Simulation summary

crystal & space group & system & functional & remark & isotropic component of the aluminum-27 hyperfine interaction [MHz] & axial part b of the aluminum-27 hyperfine interaction (A∥ = A_iso + 2b) [MHz] \\
\hline
wurtzite AlN & P63mc & B on Al's site next to a vacancy of N, charge 0, spin 1/2, about Cs symmetry, nucleus: Al with 4 N at 1.88 to 1.94 Å, 3.01 Å from the atom with the most spin & r2SCAN on HSE06 geometries & the isotropic part lacks core polarization & 16.8 & 0.85 \\